When the point defect Al_Mg in rocksalt MgO (charge +1, atom: O with 1 Al at 1.97 Å and 5 Mg at 2.11 to 2.26 Å, 2.0 Å from the defect) is calculated with HSE06 ΔSCF on r2SCAN geometries (remark: such values missed their lab check), the O 1s BE shift vs. pristine crystal is 0.76 eV.
When an O atom (bonded to 2 In and 1 Ga; 3.09 Å from the defect) at an O vacancy holding two H (charge +2; as one H on metal and a hydroxyl; the missing O was bonded to 2 In, 1 Ga and 1 Zn; nearest metals Ga at 1.7 Å, Zn at 2.2 Å, In at 2.3 Å, In at 2.3 Å and In at 3.7 Å) in amorphous InGaZnO4 (cooled at 270 K/ps) is calculated with DFT-r2SCAN (remark: such values missed their lab check; a learned potential made the glass), the oxygen-17 quadrupolar coupling C_Q is 4.30 MHz and the electric field gradient asymmetry parameter is 0.60.